Computed values

HgAs₂O₆ in P3̄1m by PBEsol → formation energy -1.13 eV atom⁻¹
antifluorite Li2S in Fm-3m by r2SCAN+D3(BJ) → conduction-band effective mass 0.39 m_e